Formula & Symmetry & Case & Functional & Remark & Result \\
\hline
La$_{4}$Pd$_{3}$Rh & Cm & - & MACE-MPA-0 (machine-learned potential) & - & Voigt–Reuss–Hill shear modulus 17.37 GPa; VRH Young's modulus 47.74 GPa; frequency of the highest optical mode at Γ in the computed cell 116.4 cm^-1; ΔH$_{mix}$ relative to LaRh (Cmcm) and LaPd (Cmcm) -10.12 meV/atom; Poisson's ratio (Hill) 0.374; aggregate compressional wave velocity V$_{P}$ 3.290 km/s \\
MgLa2Ni4Ge3 & P-4m2 & neutral La vacancy, 30-atom cell, from the pure elements & LDA & doubtful: it includes the strain energy of another functional's geometry & ΔE$_{f}$ 4.48 eV \\
SrHgO$_{2}$ & - & (11$\bar{2}$0) slab, thickness ~12 Å, Mg replacing the outermost Hg atoms & r²SCAN & - & conduction band minimum below the vacuum level 1.95 eV \\
Fe$_{5}$B$_{2}$ & Cmmm & (1 0 0) slab, slab thickness = 4.3 Å & HSE & - & net magnetization 2.06 μB per atom \\
Al4Sb3P & Imma & - & HSE & - & ΔH$_{mix}$ relative to AlP (P42/mnm) and AlSb (P42/mnm) 43.44 meV/atom \\
Pd4Au4Ag & - & (100) film, about 8 Å thick (on the ordered crystal's own axes), with Cu for the outermost Au & HSE & - & calculated bandgap energy 0.00 eV \\
Ca$_{2}$ZrPbO$_{6}$ & R3 & Se on the O site (site 1 of 2), 1/24 substitution & GGA-PBEsol & doubtful & calculated largest spacing between adjacent energy levels near the Fermi level 1.547 eV \\
Ag$_{2}$Cu$_{3}$F$_{8}$ & C2/m & (1 1 0) slab, slab thickness = 15.3 Å & r2SCAN+rVV10 & doubtful: the cells may differ in a second way, such as a distortion that only some of them made, so their differences needn't come from the stated change & conduction band minimum below the vacuum level 5.79 eV \\
ScHf$_{2}$Rh$_{4}$Zn & R$\bar{3}$m & - & r2SCAN+D3(BJ)-ATM & - & density of electronic states g(E) within roughly 0.4 eV on either side of the Fermi level 0.517 states/eV per atom \\
VCr & Cmmm & (010) surface, 8.3 Å film & GGA-PBEsol & - & surface energy γ 3.06 J m⁻² \\
Ge$_{2}$O$_{3}$ & R$\bar{3}$ & free-standing 2D crystal, 1 layer thick & mBEEF & - & E$_{vac}$ − E$_{VBM}$ 6.49 eV \\
In$_{3}$Ga$_{4}$As$_{7}$ & R3 & neutral As vacancy defect (site 1 of 3), 28-atom supercell, elemental reference states & SG4 & doubtful: it includes the strain energy of another functional's geometry & ΔE$_{f}$ 2.59 eV \\
Ca$_{2}$VIr$_{3}$ & P6$_{3}$/mmc & - & optB88-vdW & - & density of electronic states g(E) within roughly 0.4 eV on either side of the Fermi level 0.719 states/eV per atom \\
Ta$_{3}$Pt$_{4}$ & - & (110) slab, thickness ~7 Å, Mo replacing the outermost Ta atoms & GGA-PBEsol & - & density of electronic states g(E) within roughly 0.2 eV on either side of the Fermi level 1.079 states/eV per atom; electron spin polarization in an energy window around E$_{F}$ 5.40 %; largest local spin magnetic moment μ$_{spin}$ 0.391 μB \\
VB3 & R-3m & (11-20) surface, 7.3 Å film & LDA & - & work function φ 5.02 eV \\
TaNbWMo$_{3}$ & P2$_{1}$/m & (0 0 1) slab, slab thickness = 8.5 Å & HSE & - & work function φ 4.08 eV \\